Computed values

According to transition-state theory on r2SCAN+rVV10 (no better than guessing on published processes), the initial uptake of Mo(CO)6 after the inhibitor isopropanol (100 Pa; a full layer wherever it stays) on adsorbate-free W(110) against non-crystalline Si3N4 with 4.3 NH2 and 4.3 NH per square nanometre (p_precursor = 10 Pa) (remark: this method missed its lab check on sticking probabilities; first steps on ideal surfaces, not a film's selectivity; one patch of a glass that a learned potential made; the slab has a lower form; this approach missed its lab check on selectivity; uptake on Si3N4 is rough; uptake on W(110) is rough) has a log10 of the ratio of the uptake rate on W(110) to that on Si3N4 at 150 °C of -3.7, a log10 of the ratio of the uptake rate on W(110) to that on Si3N4 at 250 °C of -3.3 and a log10 of the ratio of the uptake rate on W(110) to that on Si3N4 at 350 °C of -3.1.